| Compound | Symmetry | Functional | Result |
|---|---|---|---|
| PTeO$_{5}$ | Pnma | DFT-r2SCAN | principal EFG component V$_{zz}$ at the P site 0.88 ×10²¹ V/m²; electric field gradient asymmetry η at the phosphorus nucleus 0.27; principal EFG component V$_{zz}$ at the Te site -18.4 ×10²¹ V/m²; electric field gradient asymmetry η at the tellurium nucleus 0.23 |
| SrCaCrNbO$_{6}$ | Pc | r2SCAN+U | magnitude of the Ca quadrupole coupling constant 1.77 MHz; highest Ca NQR frequency 0.371 MHz; principal EFG component V$_{zz}$ at the Cr site 0.197 ×10²¹ V/m²; electric field gradient asymmetry η at the chromium nucleus 0.62; magnitude of the Cr quadrupole coupling constant 0.714 MHz; highest Cr NQR frequency 0.380 MHz |
| SrRh$_{6}$Sn$_{3}$Si | P$\bar{6}$m2 | DFT-r2SCAN | electronic density of states N(E$_{F}$) with SO coupling 0.53 per eV per atom |
| Ca$_{2}$RhIr$_{3}$Ge$_{4}$ | P$\bar{4}$m2 | DFT-r2SCAN | density of electronic states at ε$_{F}$ 0.41 per eV per atom |
| ZrTa$_{4}$ | I4/m | DFT-r2SCAN | formation energy 0.09 eV per atom |
| Sc$_{6}$InGa | P4/mmm | DFT-r2SCAN | nearest-neighbour Sc–Ga distance 3.11 angstrom; distance between nearest scandium atoms 3.11 angstrom; nearest-neighbour Sc–In distance 3.15 angstrom |
| Rh$_{5}$Si$_{3}$ | Pbam | DFT-r2SCAN | unscreened Drude plasma frequency ħω_p 2.83 eV; smallest principal Drude plasma energy ħω_p 2.29 eV; solar absorptivity of the opaque material 44 %; luminous transmittance T$_{lum}$ for a 10 nm thin film 19 %; mean ε2 over 800–2500 nm (interband only, no Drude term) 35 |
| Zn$_{2}$TeSe | P$\bar{4}$m2 | r2SCAN+rVV10 | V/N 25.2 Å3/atom |
| Mg$_{4}$CoO$_{5}$ | P$\bar{1}$ | r2SCAN+U | Bader partial charge averaged over Mg sites 1.75 e; Bader partial charge averaged over Co sites 1.32 e; Bader partial charge averaged over O sites -1.66 e |
| Cs$_{2}$ZnI$_{2}$Br$_{2}$ | Ama2 | r2SCAN+rVV10 | formation energy -1.50 eV per atom |
| Cr$_{2}$Ta$_{2}$O$_{11}$ | R$\bar{3}$m | r2SCAN with spin–orbit coupling | energy separation of the spin-split valence bands 0.00 meV; spin-splitting coefficient α$_{VB}$ 0.00 eV Å; conduction-electron spin splitting 0.00 meV; conduction band spin splitting parameter α$_{c}$ 0.00 eV Å |
| C$_{14}$H$_{16}$CdN$_{10}$O$_{8}$ | P$\bar{1}$ | r2SCAN+rVV10 | V/N 9.5 Å3/atom |